Simulation summary

hydroxylated ZrO<sub>2</sub> (monoclinic) (001), 7.5 bridging OH/nm^2, reaction O-HfCl3* + H2O → O-HfCl2(OH)* + HCl (co-reactant's ligand exchange; following O-H* + HfCl4 → O-HfCl3* + HCl; the grafted Hf is bonded to two O and one OH of the surface), 1.07 nm² supercell; RPBE//r2SCAN+rVV10 (remark: not checked against measurements); pre-reaction adsorption energy, negative when bound: -0.49 eV